DFT results

We ran linear response in r²SCAN on Nb3Rh (space group Pm-3n) and found that its electron-phonon mass enhancement parameter λ is 0.413.
We ran linear response in r²SCAN on MgTi₃N₄ (space group Cmmm, no. 65) and found that its electron-phonon mass enhancement parameter λ is 0.61.
When β1-Cu₃Al (space group Fm-3m, no. 225) is calculated with linear response in r²SCAN, the electron-phonon mass enhancement parameter λ is 0.30.
When TiNb₅C₄ (space group C2/m, no. 12) is calculated with linear response in r²SCAN, the electron-phonon mass enhancement parameter λ is 0.35.
We ran linear response in r²SCAN on PrZn₂P₂ (space group P-3m1, no. 164) and found that its electron-phonon mass enhancement parameter λ is 0.48.
When Nb4InC2 (space group Cmcm) is calculated with linear response in r²SCAN, the electron-phonon mass enhancement parameter λ is 0.55.
We ran linear response in PBEsol on Sc₂TiN₃ (space group I4/mmm, no. 139) and found that its electron-phonon mass enhancement parameter λ is 0.39.
We ran linear response in r²SCAN on Y₂Pt₃Ge₅ (space group Cmc2₁, no. 36) and found that its electron-phonon mass enhancement parameter λ is 0.47.
We ran linear response in PBEsol on ScHf₂N₃ (space group P-3m1, no. 164) and found that its electron-phonon mass enhancement parameter λ is 0.50.
When La3Au8Al3 (space group C2/m) is calculated with linear response in r²SCAN, the electron-phonon mass enhancement parameter λ is 0.51.
We ran linear response in r²SCAN on HfNb₅C₄ (space group C2/m, no. 12) and found that its electron-phonon mass enhancement parameter λ is 0.37.
We ran linear response in r²SCAN on HfZrO (space group Pmn2₁, no. 31) and found that its electron-phonon mass enhancement parameter λ is 0.26.
When MnP-type palladium monosilicide is calculated with linear response in PBEsol, the electron-phonon mass enhancement parameter λ is 0.33.
When trigonal iridium ditelluride is calculated with linear response in r²SCAN, the electron-phonon mass enhancement parameter λ is 0.92.
When Sc₂SbO (space group Pmmn, no. 59) is calculated with linear response in PBEsol (remark: relaxed again into space group P4/nmm), the electron-phonon mass enhancement parameter λ is 0.363.
When Nb₄SiC₃ (space group P6₃/mmc, no. 194) is calculated with linear response in PBEsol, the electron-phonon mass enhancement parameter λ is 0.70.